Calculated properties

Compound; Symmetry; Method; Formation energy [eV/atom]
TaVCN; P4/mmm; LDA; -0.95